Simulation summary

Within r2SCAN+rVV10, Cr2B (space group I4/mcm) is found to have an electronic density of states near the Fermi level (within about 0.2 eV) of 0.741 states/eV per atom.
Within PBEsol, Fe2PtAu3Ir2 (space group Pmmm) (+1.6% biaxial strain in the (010) plane) is found to have an electronic density of states near the Fermi level (within about 0.2 eV) of 1.024 states/eV per atom, a spin polarisation in the vicinity of the Fermi level of -48.71 %, a maximum local spin moment of 3.159 μB, a strain energy of 5.236 meV/atom and a mean in-plane normal stress in the tension-positive convention of 3.406 GPa.
Within HSE06, In4NAs3 (space group P3m1) (ε = +3% along [0001], all other strain components zero) is found to have an electronic density of states near the Fermi level (within about 0.2 eV) of 0.070 states/eV per atom, a strain energy of 8.827 meV/atom and a uniaxial stress σ (positive in tension) of 3.674 GPa.
Ag7Pt2 (space group I4/mmm) was studied in r2SCAN (remark: doubtful), where its electronic density of states near the Fermi level (within about 0.2 eV) equals 0.331 states/eV per atom.
Within TM, SbSO (space group I4/mmm) is found to have an electronic density of states near the Fermi level (within about 0.2 eV) of 0.102 states/eV per atom.
Within AM05, Ca2AgHgAs2 (space group P-6m2) (on the lattice of Ca2AgAuAs2) is found to have an electronic density of states near the Fermi level (within about 0.2 eV) of 0.499 states/eV per atom.
PbSnBi2 (space group Fm-3m) was studied in PBEsol, where its electronic density of states near the Fermi level (within about 0.2 eV) equals 0.620 states/eV per atom and its mean Fermi speed equals 10.91 10⁵ m/s.
Within WC, HfTe2 (space group P63mc) ((0001) biaxial strain, ε∥ = +1.6%, ε⊥ = 0) is found to have an electronic density of states near the Fermi level (within about 0.2 eV) of 0.251 states/eV per atom.